ordered Mg$_{0.5}$Cd$_{0.5}$Te(11$\bar{2}$0) slab [No. 160], 6.9 Å slab
functional: HSE12
ionization potential: 6.1 eV

scheelite-type lutetium orthovanadate(101) slab [No. 88], 9.0 Å slab
functional: DFT (PBEsol)
ionization potential: 6.2 eV